Computed values

C18H32MnN2O8P2(001) (space group P-1, triclinic), top layer H (out of HPO), then N (out of H2N), C, H (out of C3H3), C, CH, C, C and 2 H, from the bulk band edges; r2SCAN+rVV10; electron affinity (EA): 3.55 eV
copper(II) triflate (CuC2S2O6F6) (space group P-1, triclinic); HSE; calculated electronic band gap of a single layer: 4.10 eV
Ca2ThSi8O20 (space group I422, tetragonal), substitutional Al on the Si site (Al_Si), under the most favorable growth conditions for the defect; r2SCAN with HSE06 band edges; defect formation energy of the +1 charge state for E_F at the valence band edge: 2.40 eV; defect formation energy of the 0 charge state for E_F at the valence band edge: 2.14 eV; defect formation energy of the -1 charge state for E_F at the valence band edge: 3.74 eV
RbBaScSi3O9 (space group P21/c), Sr on Rb's site, in the growth that favours it most; r2SCAN with HSE06 band edges (remark: further charges may be stable); defect formation energy of the +1 charge state for E_F at the valence band edge: -3.44 eV; defect formation energy of the 0 charge state for E_F at the valence band edge: 1.89 eV; defect formation energy of the -1 charge state for E_F at the valence band edge: 9.11 eV